First-principles data

compound	system	theory	ionization potential (IP) [eV]
Rb2NaMnF6	(100) thin film, about 12 Å thick, with Cl for the outermost F	r²SCAN	6.00